Simulation summary

diamond (C), substitutional Au, charge +1, spin 1, about C3v symmetry, nucleus: C with 4 C at 1.49 to 1.57 Å, 2.6 Å from the atom with the most spin, mean of 6 alike by DD-PBE0 on HSE06 geometries → isotropic ¹³C hyperfine coupling a -5.09 MHz, axial ¹³C hyperfine coupling b (A∥ = a + 2b) 0.84 MHz, net spin on the atom (in its Voronoi cell) 0.013 electrons
4H-SiC (space group P63mc), Mg on Si's site next to Si on C's site, 4H polytype, charge -1, spin 1/2, on the quasi-cubic site of C and the quasi-cubic site of Si, about C3v symmetry, nucleus: C with 4 Si at 1.87 to 1.90 Å, 3.26 Å from the atom with the most spin, mean of 3 alike by DD-PBE0 on HSE06 geometries → isotropic ¹³C hyperfine coupling a 13.9 MHz, axial ¹³C hyperfine coupling b (A∥ = a + 2b) 2.69 MHz, net spin on the atom (in its Voronoi cell) 0.027 electrons